Q: What does r2SCAN+rVV10 give for Ca(N3)2·2H2O (space group P21/c)?
A: The constant-volume specific heat capacity at 298 K is 1.11 kJ/(kg K).